Crystal	Symmetry	Method	Remark	E_f [eV per atom]
LiPbCoH6	P3m1	RPA@r2SCAN	doubtful: it includes the strain energy of another functional's geometry	0.07